the study of a defect in DD-RSH-CAM (on r2SCAN's structures) predicts that interstitial H in CaGa2O4 (P21/m) has a DD-RSH-CAM donor ionization energy of 1.21 eV, a defect acceptor level above the VBM (DD-RSH-CAM) of 5.54 eV and a min(ET − EV, EC − ET) for the deepest defect level in DD-RSH-CAM of 1.21 eV.